First-principles data

Compound	Theory	Remark	ion-clamped dielectric constant	Static dielectric constant
(Y2O3)0.24(Al2O3)0.21(SiO2)0.55 glass	r²SCAN+rVV10	a learned potential made the glass	2.87	9.09
ZrO2-La2O3-Al2O3-HfO2 glass (17.7 mol% HfO2, 13.9 mol% La2O3 and 12.7 mol% Al2O3, balance ZrO2)	r²SCAN+rVV10	a learned potential made the glass	4.15	21.2
HfO2-doped ZnO glass (24 mol% HfO2)	r²SCAN+rVV10	a learned potential made the glass	4.07	15.8
La2O3-Ta2O5-Al2O3 glass (35 mol% Ta2O5 and 25 mol% Al2O3, balance La2O3)	r²SCAN+rVV10	a learned potential made the glass	3.97	20.5
SiO2/Nb2O5-doped TiO2 glass (9.3 mol% SiO2 and 3.6 mol% Nb2O5)	r²SCAN+rVV10	a learned potential made the glass	5.27	27.0
Si0.72Y0.21Al0.07O0.74N0.74 glass	r²SCAN+rVV10	a learned potential made the glass	3.55	10.4
amorphous B39N27H23Si11 at 2.801 g/cm³	r²SCAN+rVV10	a learned potential made the glass; the glass is under strong stress	6.97	11.8
Si0.58Al0.15B0.14Sr0.13O0.94N0.53 glass	r²SCAN+rVV10	a learned potential made the glass	2.92	7.33
B2O3-ZnO-Al2O3-CaO glass (31.9 mol% ZnO, 23.2 mol% CaO and 12.3 mol% Al2O3, balance B2O3)	r²SCAN+rVV10	a learned potential made the glass	2.72	7.84
HfO2-SrO glass (46 mol% SrO, balance HfO2)	r²SCAN+rVV10	a learned potential made the glass	3.61	14.9
Al2O3-Nb2O5-HfO2 glass (25.2 mol% Nb2O5 and 13.1 mol% HfO2, balance Al2O3)	r²SCAN+rVV10	a learned potential made the glass	3.69	15.3
SnO2-ZnO-Al2O3-Ga2O3 glass (32 mol% ZnO, 14.8 mol% Al2O3 and 3.6 mol% Ga2O3, balance SnO2)	r²SCAN+rVV10	a learned potential made the glass	3.78	12.9